Calculated properties

[harmonic transition-state theory on optB88-vdW//rev-vdW-DF2] the reaction NH3* → NH2* + H* on Mo/N-terminated β-Mo2N(001) (remark: the same calculation in rev-vdW-DF2 missed its lab check on barriers): log10 of the backward rate constant in s⁻¹ (300 °C, per site at unit coverages) = 1.9, log10 of the reaction probability per collision from the gas (300 °C) = -0.6
[harmonic transition-state theory on RPBE//rev-vdW-DF2] decomposition of adsorbed MoO(OH)I2 to adsorbed MoOI2 and adsorbed OH on the Mo(111) surface (remark: a bond is so stretched that an adsorbate may be little more than its pieces; the barrier may be far too high, as the path may not begin at the reactant's lowest pose; only an estimate, as no saddle converged): log10 of the backward rate constant in s⁻¹ (300 °C, per site at unit coverages) = 4.8
[harmonic transition-state theory on r2SCAN+rVV10//rev-vdW-DF2] conversion of adsorbed CH3CH2OH and adsorbed oxygen into adsorbed CH3CH2O and adsorbed OH on W(110) (remark: the same calculation in rev-vdW-DF2 missed its lab check on barriers): log10 of the backward rate constant in s⁻¹ (300 °C, per site at unit coverages) = 8.8
[harmonic transition-state theory on optB88-vdW//rev-vdW-DF2] reaction Al(C2H5)* + H* → Al* + C2H6* on Al-terminated θ-CuAl2(001) (remark: the same calculation in rev-vdW-DF2 missed its lab check on barriers): log10 of the backward rate constant in s⁻¹ (300 °C, per site at unit coverages) = -3.3
[harmonic transition-state theory on RPBE//rev-vdW-DF2] SiFCH3* → CH3* + SiF* on Si-terminated tetragonal MoSi2(112) (remark: the surface itself rearranges): log10 of the backward rate constant in s⁻¹ (300 °C, per site at unit coverages) = 0.5
[harmonic transition-state theory on rev-vdW-DF2] elementary step Ta(CH3)3Cl2(ads) + H(ads) → Ta(CH3)3Cl(ads) + HCl(ads) on the Al-terminated (110) surface of Al3Ta (remark: this method missed its lab check on barriers; only an estimate, as no saddle converged): log10 of the backward rate constant in s⁻¹ (300 °C, per site at unit coverages) = 3.3
[harmonic transition-state theory on RPBE//rev-vdW-DF2] the reaction Si3H8* → SiH3SiH2* + SiH3* on Si-terminated C54-TiSi2(111) precovered with 8.8 Si per nm², 1.36 nm² cell: log10 of the backward rate constant in s⁻¹ (300 °C, per site at unit coverages) = -4.3, log10 of the reaction probability per collision from the gas (300 °C) = -16.7
[harmonic transition-state theory on r2SCAN+rVV10//rev-vdW-DF2] the reaction Si2* → 2 Si* on Si-terminated tetragonal WSi2(112) (remark: the same calculation in rev-vdW-DF2 missed its lab check on barriers; the saddle has no imaginary mode on a rigid slab; the surface itself rearranges): log10 of the backward rate constant in s⁻¹ (300 °C, per site at unit coverages) = 11.4
[harmonic transition-state theory on optB88-vdW//rev-vdW-DF2] reaction Al(N(CH3)2)(CH3)2* → Al(N(CH3)2)(CH3)* + CH3* on Al-terminated γ-TiAl(110) (remark: the same calculation in rev-vdW-DF2 missed its lab check on barriers; no saddle was found on the path): log10 of the backward rate constant in s⁻¹ (300 °C, per site at unit coverages) = 10.4, log10 of the reaction probability per collision from the gas (300 °C) = 0.0
[harmonic transition-state theory on r2SCAN+rVV10//rev-vdW-DF2] the reaction SiI2CH2CHCH2* → SiICH2CHCH2* + I* on Ni/Si-terminated NiSi(111) (remark: the same calculation in rev-vdW-DF2 missed its lab check on barriers; the surface itself rearranges): log10 of the backward rate constant in s⁻¹ (300 °C, per site at unit coverages) = 6.0
[harmonic transition-state theory on rev-vdW-DF2] RhSi(011) surface reaction cyclo[CH(SiH3)CHCHCHCH]* → cyclo[CH(SiH2)CHCHCHCH]* + H* (MnP-type phase, silicon termination, unit cell with b < a < c) (remark: this method missed its lab check on barriers; the barrier may be too low, as DFT didn't follow the whole path; it probably has a faster way to split): log10 of the backward rate constant in s⁻¹ (300 °C, per site at unit coverages) = 3.6, log10 of the reaction probability per collision from the gas (300 °C) = 0.0
[harmonic transition-state theory on rev-vdW-DF2] reaction (Cp)* → cyclo[CCHCHCHCH]* + H* on Al/Ni-terminated NiAl(110) precovered with 12.8 Al per nm², slab area 0.94 × 10⁻¹⁴ cm² per cell (remark: this method missed its lab check on clean surfaces' barriers): log10 of the backward rate constant in s⁻¹ (300 °C, per site at unit coverages) = 4.1
[harmonic transition-state theory on rev-vdW-DF2] elementary step NH3(ads) + Br(ads) → NH2(ads) + HBr(ads) on the Al-terminated (110) surface of Al3Ti (remark: this method missed its lab check on barriers; a lower path, on which other bonds change too, may exist): log10 of the backward rate constant in s⁻¹ (300 °C, per site at unit coverages) = 8.8
[harmonic transition-state theory on rev-vdW-DF2] dissociation of cyclo[CH(SiI)CHCHCHCH]* into cyclo[CH(Si)CHCHCHCH]* and I* on Sc/Si-terminated ScSi(010) (c < a < b setting) (remark: this method missed its lab check on barriers; the program warned about an electronic state; the path may rise further; a lower path, on which other bonds change too, may exist; the barrier may be far too high, as the path may not begin at the reactant's lowest pose; only an estimate, as no saddle converged): log10 of the backward rate constant in s⁻¹ (300 °C, per site at unit coverages) = -8.9
[harmonic transition-state theory on RPBE//rev-vdW-DF2] reaction Ir(acac)3* → Ir(CH3C(O)CHC(CH2)O)(acac)2* + H* on Si-terminated IrSi(011) (axes b < a < c), acac: acetylacetonate (remark: the barrier may be too low, as DFT didn't follow the whole path): log10 of the backward rate constant in s⁻¹ (300 °C, per site at unit coverages) = -0.6, log10 of the reaction probability per collision from the gas (300 °C) = -28.2
[harmonic transition-state theory on RPBE//rev-vdW-DF2] dissociation of adsorbed SiH3CH3 into adsorbed SiH2CH3 and an adsorbed H atom on Si-terminated PtSi(011) (axes b < a < c): log10 of the backward rate constant in s⁻¹ (300 °C, per site at unit coverages) = -1.8, log10 of the reaction probability per collision from the gas (300 °C) = -8.0
[harmonic transition-state theory on rev-vdW-DF2] reaction IrCp(CO)2* + O* → Ir(CO)2* + cyclo[CH(O)CHCHCHCH]* on Ir(211) (remark: this method missed its lab check on barriers; a much lower path may exist; only an estimate, as no saddle converged): log10 of the backward rate constant in s⁻¹ (300 °C, per site at unit coverages) = -7.7
[harmonic transition-state theory on rev-vdW-DF2] the reaction SiHF2* → SiHF* + F* on Ru(0001) (remark: this method missed its lab check on barriers; a bond is so stretched that an adsorbate may be little more than its pieces; further bonds break past the saddle): log10 of the backward rate constant in s⁻¹ (300 °C, per site at unit coverages) = 10.1
[harmonic transition-state theory on rev-vdW-DF2] reaction Al(C2H5)(EtCp)* → Al(C2H5)* + (EtCp)* on Al/Co-terminated CoAl(110) (remark: this method missed its lab check on barriers; the saddle has no imaginary mode on a rigid slab): log10 of the backward rate constant in s⁻¹ (300 °C, per site at unit coverages) = 7.9
[harmonic transition-state theory on RPBE//rev-vdW-DF2] reaction Ti(CH3CH(CH3)OH)(CH3CH(CH3)O)(NH)* → Ti(CH3CH(CH3)O)(NH)* + CH3CH(CH3)OH* on N/Ti-terminated TiN(100) (remark: a lower minimum than the products' lies just after the saddle): log10 of the backward rate constant in s⁻¹ (300 °C, per site at unit coverages) = 10.7
[harmonic transition-state theory on r2SCAN+rVV10//rev-vdW-DF2] surface reaction CHNH2_ads → NH2_ads + CH_ads at the Co/Si-terminated (100) surface of CoSi (remark: the same calculation in rev-vdW-DF2 missed its lab check on barriers; the energy of spin polarization is rev-vdW-DF2's; the slab's lower magnetic state isn't used): log10 of the backward rate constant in s⁻¹ (300 °C, per site at unit coverages) = -2.9
[harmonic transition-state theory on rev-vdW-DF2] cleavage of oxygen from surface-bound RuO4, with RuO3 and O both staying adsorbed, on RuAl(100) terminated by aluminum (remark: this method missed its lab check on barriers; the barrier may be too low, as DFT didn't follow the whole path): log10 of the backward rate constant in s⁻¹ (300 °C, per site at unit coverages) = 4.4, log10 of the reaction probability per collision from the gas (300 °C) = 0.0
[harmonic transition-state theory on r2SCAN+rVV10//rev-vdW-DF2] conversion of adsorbed NH3 and adsorbed oxygen into adsorbed NH2 and adsorbed OH on Co(0001) (remark: the same calculation in rev-vdW-DF2 missed its lab check on barriers): log10 of the backward rate constant in s⁻¹ (300 °C, per site at unit coverages) = 6.8
[harmonic transition-state theory on RPBE//rev-vdW-DF2] Al(CH3)3Cl(ads) → Al(CH3)3(ads) + Cl(ads) on the Rh(211) surface (remark: the saddle is mainly another motion than the bond's breaking; further bonds break past the saddle): log10 of the backward rate constant in s⁻¹ (300 °C, per site at unit coverages) = 5.8
[harmonic transition-state theory on RPBE//rev-vdW-DF2] cleavage of chlorine from surface-bound SiCl3CH3, with SiCl2CH3 and Cl both staying adsorbed, on Mo3Si(110) terminated by silicon: log10 of the backward rate constant in s⁻¹ (300 °C, per site at unit coverages) = 1.5, log10 of the reaction probability per collision from the gas (300 °C) = -13.7
[harmonic transition-state theory on r2SCAN+rVV10//rev-vdW-DF2] the reaction NiCp(NO)* → Ni(cyclo[CCHCHCHCH])(NO)* + H* on Ni(111) (remark: the same calculation in rev-vdW-DF2 missed its lab check on barriers; a ligand is bound by another atom than usual): log10 of the backward rate constant in s⁻¹ (300 °C, per site at unit coverages) = 2.1
[harmonic transition-state theory on RPBE//rev-vdW-DF2] the reaction Ta(CH3)2(NH)Cl2* → Ta(CH3)(NH)Cl2* + CH3* on N-terminated ε-TaN(10-11) (remark: a reactant or product has no intact minimum): log10 of the backward rate constant in s⁻¹ (300 °C, per site at unit coverages) = -7.3
[harmonic transition-state theory on RPBE//rev-vdW-DF2] decomposition of surface-bound SiCl3OCH3 to surface-bound CH3O and SiCl3 on silicon-terminated NbSi2(10-12) (remark: DFT didn't follow the whole path): log10 of the backward rate constant in s⁻¹ (300 °C, per site at unit coverages) = 1.2, log10 of the reaction probability per collision from the gas (300 °C) = -15.8
[harmonic transition-state theory on RPBE//rev-vdW-DF2] Ta(N(CH3)2)5 → Ta(N(CH3)2)4 + N(CH3)2 (all species adsorbed, TaSi2(10-12), Si termination): log10 of the backward rate constant in s⁻¹ (300 °C, per site at unit coverages) = -4.2, log10 of the reaction probability per collision from the gas (300 °C) = -24.4
[harmonic transition-state theory on optB88-vdW//rev-vdW-DF2] elementary step Al(CH3)3* + IrF6* → Al(CH3)3F* + IrF5* on Al/Ir-terminated IrAl(110) (remark: the same calculation in rev-vdW-DF2 missed its lab check on barriers; the barrier may be far too high, as the path may not begin at the reactant's lowest pose; only an estimate, as no saddle converged): log10 of the backward rate constant in s⁻¹ (300 °C, per site at unit coverages) = -18.7